formula & space group & functional & energy of mixing from SrNiSi2 and SrNiSn2 in the Cmcm structure [meV/atom] \\
\hline
monoclinic SrNiSnSi & Pm, #6 & SevenNet-0 (machine-learned potential) & 57.25 \\